First-principles data

According to Boltzmann equation in PET-MAD, on a structure that the potential relaxed and DFT didn't, Ag2MgSnTe4 [#82] (temperature: 300) has a relative coherence contribution to the lattice thermal conductivity at 300 K (BTE, machine-learned potential) of 5.28 %, a proportion of heat-carrying phonon scattering due to 4-phonon interactions at 300 K (Peierls-Boltzmann equation, machine-learning force field) of 25.2 %, a phonon mean free path at 50% cumulative lattice thermal conductivity at 300 K (BTE, machine-learning potential) of 76.2 nm, a κL along a at 300 K (MLIP, BTE) of 1.35 W/m·K, a BTE-calculated LTC along the b axis at 300 K using a machine-learning force field (MLFF) of 1.35 W/m·K and a MLIP-based BTE lattice thermal conductivity along c at 300 K of 1.29 W/m·K. At the DFT-r2SCAN level, the (11-20) Cu14Zn9Si3 surface [#160] shows a work function Φ of 4.73 eV. At the DFT-r2SCAN level, AgGaSnSiP4 [#82] shows a crystallographic density Dx of 4.36 g/cm^3, an energy relative to the most stable decomposition products of 46 meV/atom and a cohesive energy per atom of 3.58 eV/atom. According to DFT-HSE06, Hg3S2O6 [#2] has a calculated min. direct gap of 2.01 eV and a calculated band-gap energy (incl. SOC) of 2.04 eV. As measured, Fe2O3 (hematite, R-3c) has a formation enthalpy of -822 kJ/mol. At the DFT-HSE06 level, Fe2O3 [#12] shows a formation energy of -1.73 eV/atom. According to DFT-HSE06, BiMnGaO5 [Pbam] (temperature: 300) has a Γ_4ph/Γ_total of heat-carrying modes (300 K, BTE, HSE06) of 11.7 % and a mean free path above which phonons carry half of the heat at 300 K (Boltzmann transport, HSE06) of 25.9 nm. According to DFT-r2SCAN, Na4ScAs [#129] has a crystallographic density Dx of 1.84 g/cm^3, an energy relative to the most stable decomposition products of 27 meV/atom, a cohesive energy per atom of 2.37 eV/atom and an electronic density of states at the Fermi level N(EF) of 0.37 per eV per atom. According to r2SCAN+rVV10, Ba2C3 [#12] has a formation energy of -0.15 eV/atom. At the DFT-r2SCAN level, Mg7Si2B10 [#187] shows a crystallographic density Dx of 2.60 g/cm^3, an energy relative to the most stable decomposition products of 77 meV/atom, a cohesive energy per atom of 4.49 eV/atom and an electronic density of states at the Fermi level N(EF) of 0.20 per eV per atom. At the DFT-r2SCAN level, the (001) surface of Tm2HfN3 [Immm] shows a work function Φ of 1.60 eV. According to DFT-PBEsol, TiNbB4 [#191] has a net magnetic moment μ of 0.00 μ_B/atom. According to DFT-r2SCAN, the (010) Hf3CoRh2Bi3 surface [#44] (no spin) has a work function Φ of 3.86 eV. At the DFT-r2SCAN level, the (201) surface of BiTeF [P4/nmm] (remark: perhaps lowered by a distortion) shows a surface energy per unit area of 0.10 J/m². At the DFT-r2SCAN level, the (010) CaMnB4 surface [#65] shows a surface energy per unit area of 2.37 J/m². According to r2SCAN+D4, SiS [#36] has a formation energy of -0.49 eV/atom. At the AMSET without the carriers' screening of phonons (r2SCAN's bands fitted to HSE06's, with spin-orbit coupling) level, BaZn2N2 [#141] (temperature: 600, bands: hse06, carriers: holes, doping: 19) shows an AMSET-calculated hole mobility μh at 600 K of 5 cm2/V·s, an AMSET hole mobility along the second-best axis at 600 K of 7 cm2/V·s, a fraction of hole scattering due to polar phonons in the pure crystal at 600 K of 99 %, an inverse hole lifetime due to polar phonons in the impurity-free crystal at 600 K of 391.3 per ps, a μh (p = 10¹⁹ cm⁻³, 600 K, AMSET) of 5 cm2/V·s and an AMSET-predicted p-type electrical conductivity at a carrier density of 10¹⁹ cm⁻³ and T = 600 K of 8 S/cm.